First-principles data

[EAM (force field)] MoWPt4 (Pmmm), 1 + 1 superlattice: shear modulus (VRH average) = 23.10 GPa, Young's modulus (Voigt–Reuss–Hill average) = 66.70 GPa, Poisson's ratio νH in the Hill approximation = 0.444, longitudinal sound velocity vl (polycrystalline) = 3.502 km/s, polycrystalline transverse sound velocity = 1.113 km/s, Debye temperature (elastic) = 150.6 K
[PET-OMAD-S (machine-learned potential)] HfZrSiGeSe8 (P2), 2:2 superlattice: shear modulus (VRH average) = 18.37 GPa, Young's modulus (Voigt–Reuss–Hill average) = 51.32 GPa, Poisson's ratio νH in the Hill approximation = 0.397, longitudinal sound velocity vl (polycrystalline) = 4.118 km/s, polycrystalline transverse sound velocity = 1.702 km/s, Debye temperature (elastic) = 205.0 K